Relaxed structures from a DFT study of SiC(CH3)(NCH3)2 adsorbed on Ni/Si-terminated NiSi(010) (axes b < a < c)

They can include metastable forms and reference structures, such as a clean host or a free molecule. Learned potentials proposed many of the starting structures, and made any amorphous part.

A slab (C4H9N2Ni40Si41), relaxed in rev-vdW-DF2 with the first 32 atoms held:
96
Lattice="11.2008 0 0 -5.6004 10.3126 0 0 0 25" pbc="T T F"
Ni 1.742 0.04 6
Ni 7.342 0.04 6
Si -0.473 0.931 6
Si 5.128 0.931 6
Ni 1.058 2.618 6
Ni 6.659 2.618 6
Si 3.273 3.509 6
Si 8.873 3.509 6
Ni 1.742 5.196 6
Ni 7.343 5.196 6
Si -0.473 6.087 6
Si 5.128 6.087 6
Ni 1.058 7.774 6
Ni 6.659 7.774 6
Si -2.328 8.666 6
Si 3.273 8.666 6
Si 2.328 1.647 7.682
Si 7.928 1.647 7.682
Ni -1.058 2.538 7.682
Ni 4.542 2.538 7.682
Si 0.473 4.225 7.682
Si 6.073 4.225 7.682
Ni -1.742 5.117 7.682
Ni 3.858 5.117 7.682
Si -3.273 6.803 7.682
Si 2.328 6.803 7.682
Ni -1.058 7.695 7.682
Ni 4.542 7.695 7.682
Si 0.473 9.382 7.682
Si 6.073 9.382 7.682
Ni -1.742 10.273 7.682
Ni 3.858 10.273 7.682
Si -0.43 0.874 9.327
Ni 6.618 2.618 9.339
Si 8.796 3.496 9.26
Ni 1.778 5.214 9.348
Ni 7.313 5.208 9.349
Si -0.427 6.123 9.293
Ni 6.624 7.77 9.334
Si -2.37 8.71 9.329
Si 3.254 8.675 9.332
Ni 1.748 0.07 9.396
Ni 7.323 0.058 9.405
Si 5.064 0.96 9.406
Ni 1.099 2.635 9.367
Si 3.315 3.556 9.393
Si 5.089 6.025 9.435
Ni 1.076 7.797 9.377
Ni -1.049 2.51 10.785
Ni -1.747 5.112 10.814
Si 0.391 4.28 10.93
Ni -1.128 7.73 10.919
Si 8.017 1.706 10.997
Si -3.277 6.788 10.994
Ni 4.517 7.654 10.959
Si 0.386 9.409 11.007
Ni 3.875 10.225 11.04
Si 2.271 1.686 11.127
Ni 4.485 2.599 11.123
Si 6.198 4.154 11.057
Si 2.365 6.73 11.063
Si 6.06 9.302 11.067
Ni 3.872 0.058 11.197
Ni 4.022 5.117 11.484
Ni 7.354 0.09 12.435
Ni 0.9 7.756 12.428
Ni 0.764 2.727 12.52
Ni 1.698 0.05 12.578
Ni 7.672 5.144 12.594
Ni 1.495 5.284 12.578
Ni 6.692 7.686 12.593
Si -2.431 8.607 12.629
Si -0.44 0.844 12.651
Si 5.37 1.161 12.725
Ni 7.045 2.712 12.749
Si 9.259 3.466 12.691
Si -0.695 6.066 12.659
Si 3.011 8.575 12.701
Si 2.904 3.53 12.778
Si 4.613 6.917 13.168
Si 5.593 4.795 13.354
N 5.689 2.125 14.264
N 3.513 3.222 14.386
C 4.926 3.399 14.603
H 6.791 0.489 14.991
H 1.705 2.408 15.057
H 3.105 1.34 15.32
C 2.77 2.396 15.335
C 6.298 1.388 15.392
H 7.061 1.995 15.901
C 5.253 3.921 16.005
H 5.538 1.068 16.124
H 6.322 4.159 16.1
H 4.683 4.847 16.168
H 2.86 2.786 16.361
H 4.987 3.211 16.801

A slab (C4H9N2Ni40Si41), relaxed in rev-vdW-DF2 with the first 32 atoms held:
96
Lattice="11.2008 0 0 -5.6004 10.3126 0 0 0 25" pbc="T T F"
Ni 1.742 0.04 6
Ni 7.342 0.04 6
Si -0.473 0.931 6
Si 5.128 0.931 6
Ni 1.058 2.618 6
Ni 6.659 2.618 6
Si 3.273 3.509 6
Si 8.873 3.509 6
Ni 1.742 5.196 6
Ni 7.343 5.196 6
Si -0.473 6.087 6
Si 5.128 6.087 6
Ni 1.058 7.774 6
Ni 6.659 7.774 6
Si -2.328 8.666 6
Si 3.273 8.666 6
Si 2.328 1.647 7.682
Si 7.928 1.647 7.682
Ni -1.058 2.538 7.682
Ni 4.542 2.538 7.682
Si 0.473 4.225 7.682
Si 6.073 4.225 7.682
Ni -1.742 5.117 7.682
Ni 3.858 5.117 7.682
Si -3.273 6.803 7.682
Si 2.328 6.803 7.682
Ni -1.058 7.695 7.682
Ni 4.542 7.695 7.682
Si 0.473 9.382 7.682
Si 6.073 9.382 7.682
Ni -1.742 10.273 7.682
Ni 3.858 10.273 7.682
Si 5.207 0.965 9.257
Ni 6.679 2.671 9.305
Si 3.255 3.542 9.319
Si -0.455 6.047 9.345
Si -2.406 8.614 9.296
Ni 1.669 0.047 9.382
Ni 7.39 0.044 9.391
Si 10.664 0.944 9.437
Ni 1.026 2.623 9.357
Si 8.928 3.514 9.384
Ni 1.742 5.213 9.366
Ni 7.366 5.195 9.361
Si 5.133 6.134 9.358
Ni 1.083 7.764 9.37
Ni 6.627 7.799 9.382
Si 3.344 8.704 9.434
Ni -1.758 10.261 10.709
Si 2.415 1.701 10.938
Ni 4.566 2.558 10.907
Ni -1.094 7.604 10.948
Si 0.314 9.353 10.882
Si 7.896 1.71 10.962
Si 6.091 4.219 11.048
Ni 3.899 5.162 10.985
Si -3.259 6.752 11.027
Si 0.482 4.186 11.062
Ni -1.7 5.066 11.095
Si 2.363 6.832 11.06
Ni -1.085 2.515 11.196
Ni 4.49 7.788 11.228
Si -5.081 9.392 11.158
Ni 9.52 0.061 11.374
Ni 7.054 0.104 12.43
Ni 2.14 0.09 12.5
Ni 1.807 5.217 12.546
Ni 0.967 7.852 12.472
Si 4.848 0.84 12.604
Ni 6.536 2.546 12.608
Ni 1.302 2.703 12.572
Ni 7.316 5.218 12.621
Ni 6.759 7.782 12.593
Si 3.432 3.54 12.702
Si -0.339 6.038 12.713
Si 5.223 6.066 12.657
Si -2.253 8.516 12.702
Si 8.753 3.555 12.842
Si 0.027 0.884 12.874
Si 3.007 8.795 12.885
Si 8.542 1.32 13.483
N 3.531 9.15 14.531
N 10.858 0.561 14.552
C 9.464 0.245 14.849
H 3.666 7.15 15.146
H 1.649 0.749 15.164
H 5.222 8.014 15.188
C 4.133 8.122 15.37
C 0.666 0.532 15.608
H -4.875 9.855 16.091
C 9.009 0.65 16.245
H 7.934 0.446 16.356
H 0.465 1.292 16.382
H 9.184 1.725 16.408
H 3.971 8.331 16.439
H 9.545 0.102 17.036

A slab (C4H9N2Ni40Si41), relaxed in rev-vdW-DF2 with the first 32 atoms held:
96
Lattice="11.2008 0 0 -5.6004 10.3126 0 0 0 25" pbc="T T F"
Ni 1.742 0.04 6
Ni 7.342 0.04 6
Si -0.473 0.931 6
Si 5.128 0.931 6
Ni 1.058 2.618 6
Ni 6.659 2.618 6
Si 3.273 3.509 6
Si 8.873 3.509 6
Ni 1.742 5.196 6
Ni 7.343 5.196 6
Si -0.473 6.087 6
Si 5.128 6.087 6
Ni 1.058 7.774 6
Ni 6.659 7.774 6
Si -2.328 8.666 6
Si 3.273 8.666 6
Si 2.328 1.647 7.682
Si 7.928 1.647 7.682
Ni -1.058 2.538 7.682
Ni 4.542 2.538 7.682
Si 0.473 4.225 7.682
Si 6.073 4.225 7.682
Ni -1.742 5.117 7.682
Ni 3.858 5.117 7.682
Si -3.273 6.803 7.682
Si 2.328 6.803 7.682
Ni -1.058 7.695 7.682
Ni 4.542 7.695 7.682
Si 0.473 9.382 7.682
Si 6.073 9.382 7.682
Ni -1.742 10.273 7.682
Ni 3.858 10.273 7.682
Si -0.39 0.881 9.292
Si 8.798 3.543 9.26
Ni 7.324 5.245 9.309
Si -0.45 6.12 9.318
Si 3.258 8.622 9.348
Ni 7.32 0.025 9.368
Ni 1.774 0.062 9.383
Si 5.057 0.973 9.435
Ni 1.133 2.63 9.382
Ni 6.612 2.628 9.389
Si 3.339 3.519 9.436
Ni 1.776 5.2 9.357
Si 5.078 6.097 9.379
Ni 1.063 7.794 9.364
Ni 6.64 7.777 9.366
Si -2.33 8.713 9.357
Ni -1.042 2.521 10.709
Si 8.082 1.623 10.881
Si 0.384 4.279 10.939
Ni -1.762 5.142 10.907
Ni 3.894 10.191 10.94
Si 6.105 4.284 10.966
Si -3.287 6.797 11.05
Ni -1.093 7.739 10.979
Si 6.056 9.33 11.028
Si 2.315 6.765 11.066
Ni 4.499 7.639 11.103
Si 0.439 9.411 11.058
Ni 3.912 0.062 11.23
Si 2.277 1.662 11.162
Ni 3.886 5.097 11.178
Ni 4.478 2.641 11.383
Ni 6.951 2.683 12.442
Ni 7.432 0.12 12.472
Ni 0.648 2.672 12.509
Ni 0.996 7.801 12.55
Ni 1.644 0.044 12.593
Si 9.166 3.423 12.604
Ni 7.475 5.12 12.606
Ni 1.491 5.28 12.576
Ni 6.684 7.795 12.619
Si -2.422 8.643 12.644
Si 10.658 0.772 12.698
Si -0.637 6.129 12.708
Si 3.142 8.626 12.715
Si 5.263 6.115 12.824
Si 5.393 1.061 12.885
Si 2.767 3.463 12.883
Si 5.456 3.89 13.496
N 4.867 1.405 14.532
N 3.14 3.127 14.559
C 4.534 2.81 14.857
H -0.856 9.714 15.135
H 3.186 0.261 15.2
H 1.149 3.329 15.17
C 4.277 0.37 15.371
C 2.131 3.111 15.616
H 2.067 2.125 16.106
C 4.984 3.209 16.258
H 4.451 0.573 16.439
H 6.058 3.004 16.37
H 2.333 3.875 16.386
H 4.81 4.282 16.425
H 4.446 2.657 17.044

A slab (C4H9N2Ni40Si41), relaxed in rev-vdW-DF2 with the first 32 atoms held:
96
Lattice="11.2008 0 0 -5.6004 10.3126 0 0 0 25" pbc="T T F"
Ni 1.742 0.04 6
Ni 7.342 0.04 6
Si -0.473 0.931 6
Si 5.128 0.931 6
Ni 1.058 2.618 6
Ni 6.659 2.618 6
Si 3.273 3.509 6
Si 8.873 3.509 6
Ni 1.742 5.196 6
Ni 7.343 5.196 6
Si -0.473 6.087 6
Si 5.128 6.087 6
Ni 1.058 7.774 6
Ni 6.659 7.774 6
Si -2.328 8.666 6
Si 3.273 8.666 6
Si 2.328 1.647 7.682
Si 7.928 1.647 7.682
Ni -1.058 2.538 7.682
Ni 4.542 2.538 7.682
Si 0.473 4.225 7.682
Si 6.073 4.225 7.682
Ni -1.742 5.117 7.682
Ni 3.858 5.117 7.682
Si -3.273 6.803 7.682
Si 2.328 6.803 7.682
Ni -1.058 7.695 7.682
Ni 4.542 7.695 7.682
Si 0.473 9.382 7.682
Si 6.073 9.382 7.682
Ni -1.742 10.273 7.682
Ni 3.858 10.273 7.682
Si -0.455 0.892 9.345
Si 8.795 3.458 9.296
Si -0.393 6.121 9.257
Ni 1.079 7.827 9.305
Si -2.346 8.698 9.319
Ni 7.366 0.039 9.361
Ni 1.742 0.057 9.365
Si 5.133 0.978 9.357
Ni 1.083 2.609 9.37
Ni 6.628 2.643 9.382
Si 3.344 3.549 9.435
Ni 1.79 5.201 9.392
Ni 7.27 5.203 9.383
Si 5.064 6.1 9.437
Ni 6.626 7.78 9.357
Si 3.328 8.671 9.385
Ni -1.758 5.105 10.71
Ni -1.094 2.448 10.95
Si 0.315 4.197 10.884
Si -3.185 6.858 10.937
Ni -1.034 7.714 10.906
Ni 3.899 0.006 10.982
Si 7.941 1.596 11.028
Si 2.296 6.867 10.962
Si 0.49 9.375 11.047
Si 2.363 1.677 11.059
Si 6.083 9.345 11.061
Ni 3.901 10.223 11.095
Ni 4.491 2.632 11.228
Si 6.121 4.236 11.159
Ni 4.516 7.673 11.196
Ni 3.92 5.218 11.373
Ni 1.455 5.261 12.432
Ni 1.809 0.062 12.546
Ni 0.97 2.696 12.474
Ni 7.742 5.248 12.501
Ni 7.315 0.061 12.62
Ni 6.758 2.624 12.594
Si -0.753 5.996 12.604
Ni 0.934 7.703 12.607
Ni 6.905 7.862 12.57
Si -0.337 0.883 12.714
Si 5.22 0.908 12.657
Si 8.945 3.36 12.702
Si -2.165 8.698 12.702
Si 3.151 8.713 12.841
Si 3.01 3.64 12.887
Si 5.628 6.046 12.871
Si 2.94 6.479 13.484
N 3.541 3.997 14.531
N 5.26 5.726 14.55
C 3.867 5.407 14.848
H 3.71 1.998 15.139
H 5.253 2.885 15.174
H 7.25 5.935 15.159
C 4.163 2.976 15.363
C 6.268 5.724 15.608
H 6.331 4.745 16.112
C 3.413 5.811 16.246
H 4.005 3.18 16.434
H 2.339 5.605 16.357
H 6.065 6.5 16.365
H 3.586 6.885 16.41
H 3.95 5.262 17.035

A slab (C4H9N2Ni40Si41), relaxed in rev-vdW-DF2 with the first 32 atoms held:
96
Lattice="11.2008 0 0 -5.6004 10.3126 0 0 0 25" pbc="T T F"
Ni 1.742 0.04 6
Ni 7.342 0.04 6
Si -0.473 0.931 6
Si 5.128 0.931 6
Ni 1.058 2.618 6
Ni 6.659 2.618 6
Si 3.273 3.509 6
Si 8.873 3.509 6
Ni 1.742 5.196 6
Ni 7.343 5.196 6
Si -0.473 6.087 6
Si 5.128 6.087 6
Ni 1.058 7.774 6
Ni 6.659 7.774 6
Si -2.328 8.666 6
Si 3.273 8.666 6
Si 2.328 1.647 7.682
Si 7.928 1.647 7.682
Ni -1.058 2.538 7.682
Ni 4.542 2.538 7.682
Si 0.473 4.225 7.682
Si 6.073 4.225 7.682
Ni -1.742 5.117 7.682
Ni 3.858 5.117 7.682
Si -3.273 6.803 7.682
Si 2.328 6.803 7.682
Ni -1.058 7.695 7.682
Ni 4.542 7.695 7.682
Si 0.473 9.382 7.682
Si 6.073 9.382 7.682
Ni -1.742 10.273 7.682
Ni 3.858 10.273 7.682
Ni 1.037 2.615 9.339
Si 3.229 3.507 9.304
Si 5.199 6.104 9.293
Ni 1.018 7.787 9.344
Si 3.222 8.701 9.302
Ni 1.752 0.037 9.356
Ni 7.328 0.056 9.371
Si 5.146 0.896 9.356
Si -0.512 0.96 9.377
Ni 6.677 2.623 9.4
Si 8.881 3.509 9.372
Ni 1.721 5.213 9.361
Ni 7.383 5.209 9.355
Si -0.496 6.096 9.37
Ni 6.701 7.801 9.393
Si -2.295 8.655 9.384
Ni 4.549 2.533 10.92
Ni 3.887 5.137 10.86
Ni 4.511 7.727 10.878
Si 2.385 1.642 10.983
Si 0.48 4.175 11.004
Si 6.011 4.277 10.984
Si 2.343 6.853 10.984
Si 6.007 9.439 10.995
Si 7.906 1.611 11.113
Ni -1.133 2.57 11.117
Ni -1.708 5.108 11.09
Si -3.253 6.78 11.107
Ni -1.088 7.635 11.133
Si 0.479 9.3 11.082
Ni -1.716 10.24 11.067
Ni 3.835 10.28 11.063
Ni 1.948 5.171 12.419
Ni 1.675 0.147 12.53
Ni 1.133 2.643 12.526
Ni 6.597 2.713 12.516
Ni 6.535 7.841 12.477
Ni 7.315 -0.001 12.637
Si 5.198 0.947 12.638
Ni 7.089 5.318 12.602
Si -0.418 0.972 12.679
Si 3.318 3.408 12.657
Si 8.681 3.702 12.745
Si 4.936 6.165 12.662
Ni 1.071 7.691 12.718
Si 3.228 8.545 12.663
Si -2.549 8.743 12.708
Si -0.192 5.765 12.754
Si -0.769 7.966 13.994
N -1.964 4.203 14.34
C -0.942 5.237 14.486
N -1.504 6.591 14.812
H 0.577 3.866 15.235
H 7.978 2.803 15.255
H 7.697 6.069 15.291
C 8.874 3.393 15.506
C 0.144 4.846 15.491
H 0.953 5.59 15.477
C -2.673 6.688 15.675
H -3.02 7.731 15.701
H 9.678 2.688 15.783
H 8.637 4.016 16.381
H -0.262 4.799 16.515
H -2.443 6.373 16.709
